First-principles data

We ran r2SCAN + T-matrix and Boltzmann transport on the point defect $\mathrm{Sr_{In}}$ in ZnInGaO$_{4}$ (R3m, no. 160) (ordered host, defect charge -1, carrier scattering of phonons omitted, direction-averaged) (remark: this method missed its lab check on dopants that give free carriers; the defect's scattering is probably a little low; the real, disordered material conducts heat much less well) and found that its threshold defect concentration (lowering the lattice thermal conductivity at 300 K by 10%) is 1.8e+20 cm⁻³.